First-principles data

[r²SCAN] Sr₂Pt₄CuAl₃ [P4̄m2, tetragonal]: states at Fermi level with spin-orbit coupling = 0.42 per eV per atom
[r2SCAN+rVV10] La₄InTe₂Se [P2/m, monoclinic]: states at Fermi level with spin-orbit coupling = 0.55 per eV per atom
[r2SCAN+rVV10] La2NiSb4 [P-4m2]: states at Fermi level with spin-orbit coupling = 0.50 per eV per atom
[r²SCAN] IrGa2 [Cmcm]: states at Fermi level with spin-orbit coupling = 0.18 per eV per atom
[r2SCAN+rVV10] Zr2Te3 [C2/m]: states at Fermi level with spin-orbit coupling = 0.55 per eV per atom
[r²SCAN] Ca₂Au₂Al₆Si₃ [I4mm, tetragonal]: states at Fermi level with spin-orbit coupling = 0.29 per eV per atom
[r²SCAN] Zr₂IrSi₂ [Immm, orthorhombic]: states at Fermi level with spin-orbit coupling = 0.52 per eV per atom, cohesive energy with spin-orbit coupling = 6.45 eV/atom
[r²SCAN] CrIrAl2 [Fm-3m]: states at Fermi level with spin-orbit coupling = 0.32 per eV per atom, cohesive energy with spin-orbit coupling = 4.95 eV/atom
[r²SCAN] Re₄Si₇ [Cm, monoclinic]: states at Fermi level with spin-orbit coupling = 0.018 per eV per atom
[r²SCAN] ThPt₃Si [I4mm, tetragonal]: states at Fermi level with spin-orbit coupling = 0.34 per eV per atom
[r²SCAN] La₂PtSi [Amm2, orthorhombic]: states at Fermi level with spin-orbit coupling = 0.46 per eV per atom, cohesive energy with spin-orbit coupling = 5.39 eV/atom
[r²SCAN] Co₂PdPt₉ [P4/mmm, tetragonal]: states at Fermi level with spin-orbit coupling = 0.88 per eV per atom